Simulation summary

* Nb3W (space group Fm-3m): r²SCAN bulk resistivity at room temperature 11.2 μΩ·cm
* orthorhombic W3Ag (space group Immm): GGA-PBEsol bulk resistivity at room temperature 29.4 μΩ·cm
* cubic Nb6RhNi (space group Pm-3): r²SCAN bulk resistivity at room temperature 76.7 μΩ·cm
* cubic IrCuAl2 (space group Fm-3m): r²SCAN bulk resistivity at room temperature 11.7 μΩ·cm
* orthorhombic CaPdZn (space group Imma): GGA-PBEsol bulk resistivity at room temperature 18.1 μΩ·cm
* cubic Sc6Al2CN (space group Fm-3m), -2.4% uniaxial strain along [111]: r²SCAN bulk resistivity at room temperature 21.4 μΩ·cm
* tetragonal Ta3Mo (space group P4/nmm): GGA-PBEsol bulk resistivity at room temperature 12.9 μΩ·cm
* fcc Al: r²SCAN bulk resistivity at room temperature 2.2 μΩ·cm; vs observed: resistivity = 2.7 μΩ cm (fcc, 298 K)
* rhombohedral Ti2CO (space group R3m): GGA-PBEsol bulk resistivity at room temperature 30.1 μΩ·cm
* tetragonal WMo2 (space group P4/mmm), on the lattice of TaMo2: r²SCAN bulk resistivity at room temperature 7.5 μΩ·cm
* hexagonal PtIn (space group P6_3/mmc): r²SCAN bulk resistivity at room temperature 5.6 μΩ·cm
* orthorhombic MoAl2 (space group Cmcm): r²SCAN (remark: doubtful) bulk resistivity at room temperature 43.1 μΩ·cm; vs observed: MoAl2 (phase not stated): resistivity = 241 μΩ cm (293 K)
* ZrRh2 (space group P63/mmc): GGA-PBEsol bulk resistivity at room temperature 26.9 μΩ·cm
* cubic MgRuCuSn (space group F-43m): r²SCAN bulk resistivity at room temperature 15.9 μΩ·cm
* SrCaRhGa (space group R3m): GGA-PBEsol bulk resistivity at room temperature 28.9 μΩ·cm
* orthorhombic WMoRu3Rh3 (space group Amm2): r²SCAN bulk resistivity at room temperature 13.4 μΩ·cm